## trigonal GaIn2PAs2 (P3m1, No. 156)
SevenNet-0 (machine-learned potential) results
E_form: -0.3 eV per atom